Calculated properties

r²SCAN+rVV10 gives CrTa2Ba3O9 (P-3m1, #164) a formation energy from the elements of -3.21 eV per atom.

PBEsol predicts that FeCoSi (Pnma) has a formation energy from the elements of -0.46 eV per atom.

MS2 predicts that Sn2SrBaF12 (R-3m, #166) (remark: doubtful: it includes the strain energy of another functional's geometry) has a formation energy from the elements of -3.02 eV per atom.

MS2 predicts that ramsdellite-type titanium(IV) oxide (remark: doubtful: it includes the strain energy of another functional's geometry) has a formation energy from the elements of -3.20 eV per atom. Experiment gives TiO2 (phase not stated) a formation enthalpy of -218 kcal/mol (291 K, crystalline).

vdW-DF2 gives Ag5In3 (Amm2, #38) (remark: doubtful: it includes the strain energy of another functional's geometry) a formation energy from the elements of 0.17 eV per atom.

SG4 predicts that Ag2Y8Cd5Mg (I4/mmm, #139) (remark: doubtful: it includes the strain energy of another functional's geometry) has a formation energy from the elements of -0.32 eV per atom.

PBEsol predicts that MoW5Ta6 (Immm, #71) has a formation energy from the elements of -0.11 eV per atom.

r2SCAN predicts that LaIrO4 (P21/c) has a formation energy from the elements of -2.04 eV per atom.

PET-MAD-S 1.6 (machine-learned potential) predicts that ZrHfSc6Mg4 (I4/mmm, #139) has a formation energy from the elements of -0.01 eV per atom.

HSE06 predicts that Ta4Nb3 (R-3m) (remark: doubtful: it includes the strain energy of another functional's geometry) has a formation energy from the elements of 0.00 eV per atom.

r2SCAN gives CoFe3Ir4Zr4 (P2/m, #10) a formation energy from the elements of -0.63 eV per atom.

HSE06 predicts that Zn2AuCa (Cmcm, #63) (remark: doubtful: it includes the strain energy of another functional's geometry) has a formation energy from the elements of -0.43 eV per atom.

r²SCAN+rVV10 predicts that Al3Cu2Co (P3m1, #156) (remark: doubtful: it includes the strain energy of another functional's geometry) has a formation energy from the elements of -0.10 eV per atom.

MACE-MPA-0+D3(BJ) (machine-learned potential) gives Ga2CuAuO4 (P-6m2, #187) a formation energy from the elements of -1.40 eV per atom.

PET-OMat-S (machine-learned potential) gives Cu8NiCoPt4 (P2/m, #10) a formation energy from the elements of -0.04 eV per atom.

LDA predicts that monoclinic LaTaO4 (P21/c) (remark: doubtful: it includes the strain energy of another functional's geometry) has a formation energy from the elements of -3.63 eV per atom.

r²SCAN+D3(BJ) gives Zr4TeSSe6 (Pm) a formation energy from the elements of -1.54 eV per atom.

PBEsol predicts that Au2Pd6Zr (C2/m, #12) has a formation energy from the elements of -0.43 eV per atom.

N12 gives Ga4NiPd2Ca (R-3m, #166) (remark: doubtful: it includes the strain energy of another functional's geometry) a formation energy from the elements of -0.58 eV per atom.

SCAN+rVV10 predicts that NbTaV2O8 (Immm, #71) (remark: doubtful: it includes the strain energy of another functional's geometry) has a formation energy from the elements of -2.92 eV per atom.

N12 predicts that Sn4Au2Ni (C2/m, #12) (remark: doubtful: it includes the strain energy of another functional's geometry) has a formation energy from the elements of -0.20 eV per atom.

r2SCAN predicts that In2GeTe (I-42d, #122) has a formation energy from the elements of -0.25 eV per atom.

PBEsol gives TlHgYMg (F-43m, #216) a formation energy from the elements of -0.44 eV per atom.

PET-MAD-S 1.6 (machine-learned potential) predicts that Ga3AgCa2Ge4 (P-4m2, #115) has a formation energy from the elements of -0.28 eV per atom.